| compound | symmetry | case | functional | mean density of states in a window of roughly ±0.4 eV centred on EF [states/eV per atom] |
|---|---|---|---|---|
| Hf3ZrC2N2 | R3m, no. 160 | - | HSE06 hybrid DFT | 0.191 |
| Sn5HgSe6 | C2/m, no. 12 | Sn-site Pb (Pb_Sn) (site 1 of 3), substituted fraction x = 1/15 | DFT (PBEsol) | 0.300 |